Computed values

formula & space group & system & lab value & theory & remark & result \\
\hline
delta-WN & - & (11-20) face, 10.0 Å film & - & DFT (PBE) & - & surface energy 1.65 J/m2 \\
beta-Si3N4 & P63/m & (0001) face, 5.8 Å film & Si3N4 (amorphous): electron affinity = 2 eV & DFT (PBEsol) & - & EA 3.89 eV \\
In2SeS & P-6m2 & Te substituting for Se, 1 in 8 & - & HSE06@PBE & - & calculated widest gap in the density of states around E_F 1.175 eV; calculated energy gap between occupied and unoccupied states 1.175 eV \\
YScN2 & C2 & - & - & DFT (PBEsol) & doubtful: the gap is so narrow that the bands may be crossed or inverted & calculated band gap 0.02 eV \\